crystal	space group	system	method	remark	formation energy [eV]
Zr6AuAg	#139	neutral Au vacancy, 32-atom supercell, referenced to the pure elements	hybrid DFT (HSE06)	doubtful: it includes the strain energy of another functional's geometry	2.46
Hf6CN5	R-3	neutral N vacancy (site 1 of 3), 48-atom cell, from the pure elements	hybrid DFT (HSE06)	doubtful: it includes the strain energy of another functional's geometry	3.06